DFT results

hybrid DFT (HSE06) predicts that Re on Ga's site in CuAu-ordered GaAlAs2 (P-4m2) (an ordered alloy) has a minimum Re–As interatomic distance in charge state +2 of 2.40 Å, a distance of the Re atom from the lattice site, charge +2 of 0.04 Å, a minimum Re–As interatomic distance in charge state +1 of 2.40 Å, a distance of the Re atom from the lattice site, charge +1 of 0.02 Å, a minimum Re–As interatomic distance in charge state 0 of 2.40 Å and a distance of the Re atom from the lattice site, charge 0 of 0.01 Å.